Compound & Space group & Case & Functional & Remark & Result \\
\hline
orthorhombic MnFe$_{2}$PtB$_{2}$ & Cmm2, no. 35 & - & r2SCAN meta-GGA & - & DOS within ~0.4 eV of E$_{F}$ 0.467 states/eV per atom; spin polarization near E$_{F}$ -28.37 %; maximum spin magnetic moment on a single atom 3.353 μ_B \\
orthorhombic Hf$_{2}$Zr$_{3}$Ti$_{3}$Si$_{8}$ & Pmm2, no. 25 & 3 GPa & optB88-vdW & - & DOS within ~0.4 eV of E$_{F}$ 0.498 states/eV per atom \\
orthorhombic ordered Ta$_{0.25}$Nb$_{0.75}$O$_{2}$ & Pmmm, no. 47 & - & TPSS & - & DOS within ~0.4 eV of E$_{F}$ 0.453 states/eV per atom \\
AuSb2GaTe5 & P3m1 & - & rVV10 & - & DOS within ~0.4 eV of E$_{F}$ 0.438 states/eV per atom \\
trigonal AgSbOTe & P3m1, no. 156 & 4 GPa & revPBE+D3(BJ) & - & DOS within ~0.4 eV of E$_{F}$ 0.409 states/eV per atom \\
monoclinic Nb$_{6}$C$_{5}$ & - & - & AM05 & - & DOS within ~0.4 eV of E$_{F}$ 0.340 states/eV per atom \\
rhombohedral Cu$_{6}$MnO$_{8}$ & R$\bar{3}$m, no. 166 & - & PW91 & - & DOS within ~0.4 eV of E$_{F}$ 0.506 states/eV per atom; spin polarization near E$_{F}$ 6.36 %; maximum spin magnetic moment on a single atom 2.565 μ_B \\
orthorhombic TiNiSi & - & ε = +3% along [010], all other strain components zero & BLYP & - & DOS within ~0.4 eV of E$_{F}$ 0.612 states/eV per atom \\
orthorhombic Au$_{3}$In$_{5}$Sn$_{3}$Sb & Amm2, no. 38 & +0.75% (001) biaxial strain & GGA-PBE & - & DOS within ~0.4 eV of E$_{F}$ 0.423 states/eV per atom \\
trigonal PbTiCSn & P3m1, no. 156 & 4 GPa & GGA-PBEsol & - & DOS within ~0.4 eV of E$_{F}$ 0.571 states/eV per atom \\
orthorhombic TiTaGeSi$_{3}$ & C222, no. 21 & -4.5% (010) biaxial strain & r2SCAN+rVV10 & - & DOS within ~0.4 eV of E$_{F}$ 0.279 states/eV per atom; energy relative to the unstrained structure 102.2 meV per atom; mean in-plane stress (negative in compression) -26.78 GPa \\
orthorhombic RuIrCu$_{6}$Al$_{8}$ & Cmmm, no. 65 & -0.5% uniaxial strain parallel to [100] & GGA-PBE & - & DOS within ~0.4 eV of E$_{F}$ 0.291 states/eV per atom; energy relative to the unstrained structure 0.082 meV per atom; longitudinal stress in uniaxial tension (+) or compression (−) -0.500 GPa \\
monoclinic Zr$_{2}$TiSnS$_{8}$ & P2/m, no. 10 & +1.5% uniaxial strain parallel to [100] & PBE+D3(BJ) & - & DOS within ~0.4 eV of E$_{F}$ 0.131 states/eV per atom; energy relative to the unstrained structure 1.663 meV per atom; longitudinal stress in uniaxial tension (+) or compression (−) 1.751 GPa \\
rhombohedral NaMn$_{3}$Fe$_{2}$O$_{8}$ & R3m, no. 160 & 3 GPa & GGA-PBEsol & - & DOS within ~0.4 eV of E$_{F}$ 0.537 states/eV per atom; spin polarization near E$_{F}$ -95.09 %; maximum spin magnetic moment on a single atom 3.403 μ_B \\
TaNbO4 & P21/c & - & GGA-PBE & - & DOS within ~0.4 eV of E$_{F}$ 0.427 states/eV per atom \\
hexagonal Hf$_{3}$CN$_{2}$ & P6$_{3}$22, no. 182 & - & TPSS & - & DOS within ~0.4 eV of E$_{F}$ 0.275 states/eV per atom \\
tetragonal Mn$_{2}$AuZn & P4/mmm, no. 123 & - & GGA-PBEsol & - & DOS within ~0.4 eV of E$_{F}$ 0.667 states/eV per atom; maximum spin magnetic moment on a single atom 3.482 μ_B \\
Cr3CuN & Pm-3m & - & r2SCAN meta-GGA & doubtful: a missing or small moment may come from starting with too little spin, or none & DOS within ~0.4 eV of E$_{F}$ 1.116 states/eV per atom \\
V2TaNbSe8 & C2/m & - & DFT-LDA & - & DOS within ~0.4 eV of E$_{F}$ 0.765 states/eV per atom \\
klockmannite copper(II) selenide & - & - & SCAN & - & DOS within ~0.4 eV of E$_{F}$ 0.324 states/eV per atom \\
trigonal WTi$_{3}$Se$_{5}$TeS$_{2}$ & P3m1, no. 156 & - & GFN1-xTB (tight binding) & doubtful: it relaxed to a cell whose proportions differ from the given one's by over 8% & DOS within ~0.4 eV of E$_{F}$ 0.702 states/eV per atom \\
orthorhombic HfZr$_{2}$SiS$_{8}$ & Pmm2, no. 25 & lattice parameters set to HfZr$_{2}$TiS$_{8}$ values & GGA-PBEsol & - & DOS within ~0.4 eV of E$_{F}$ 0.335 states/eV per atom \\
orthorhombic VAsBr & Cmmm, no. 65 & 1 GPa & GGA-PBEsol & - & DOS within ~0.4 eV of E$_{F}$ 0.611 states/eV per atom; maximum spin magnetic moment on a single atom 1.505 μ_B \\
trigonal Ta$_{2}$HfNbCo$_{6}$Ga$_{2}$ & P3m1, no. 156 & - & GGA-PBEsol & - & DOS within ~0.4 eV of E$_{F}$ 1.245 states/eV per atom \\